Relaxed structures from a DFT study of the recoil ejection of Mo from the surface of initially bare Mo(100), then modified (added S: 10.1 per nm²)

They can include metastable forms, forms that only their symmetry keeps from distorting, and reference structures, such as a clean host or a free molecule. Many lattices were held, and may come from another functional. Learned potentials proposed many of the starting structures, and made any amorphous part.

A slab (56 Mo and 8 S atoms), relaxed in r2SCAN with the first 16 atoms held:
64
Lattice="8.8926 0 0 0 8.8926 0 0 0 25" pbc="T T F"
Mo 2.223 0 2
Mo 6.67 0 2
Mo 0 2.223 2
Mo 4.446 2.223 2
Mo 2.223 4.446 2
Mo 6.67 4.446 2
Mo 0 6.67 2
Mo 4.446 6.67 2
Mo 0 0 3.572
Mo 4.446 0 3.572
Mo 2.223 2.223 3.572
Mo 6.67 2.223 3.572
Mo 0 4.446 3.572
Mo 4.446 4.446 3.572
Mo 2.223 6.67 3.572
Mo 6.67 6.67 3.572
Mo 6.67 0.001 5.144
Mo 4.448 2.223 5.144
Mo 8.891 2.223 5.144
Mo 2.223 4.448 5.144
Mo 6.669 4.445 5.144
Mo 0.001 6.67 5.144
Mo 4.445 6.67 5.144
Mo 2.223 8.891 5.144
Mo 0 0 6.701
Mo 4.446 0 6.701
Mo 2.223 2.223 6.686
Mo 6.67 2.223 6.675
Mo 0 4.446 6.701
Mo 4.446 4.446 6.701
Mo 2.223 6.669 6.675
Mo 6.67 6.67 6.686
Mo 2.223 0.016 8.296
Mo 0.016 2.223 8.297
Mo 4.43 2.223 8.296
Mo 2.223 4.43 8.296
Mo 6.67 4.463 8.296
Mo 4.463 6.67 8.297
Mo 8.876 6.67 8.296
Mo 6.67 8.876 8.297
Mo 2.223 2.223 9.746
Mo 6.67 2.223 9.726
Mo 2.223 6.67 9.726
Mo 6.67 6.67 9.746
Mo 0 0 9.807
Mo 4.446 0 9.807
Mo 0 4.446 9.807
Mo 4.446 4.446 9.807
Mo 6.669 0.271 11.485
Mo 4.717 2.223 11.485
Mo 8.622 2.223 11.485
Mo 6.67 4.176 11.485
Mo 2.223 4.717 11.485
Mo 0.27 6.67 11.485
Mo 4.176 6.67 11.485
Mo 2.223 8.622 11.485
S 2.223 2.223 12.172
S 6.67 6.67 12.172
S 0 0 12.5
S 4.446 0 12.5
S 0 4.446 12.5
S 4.446 4.446 12.5
S 6.669 2.223 13.048
S 2.223 6.67 13.048
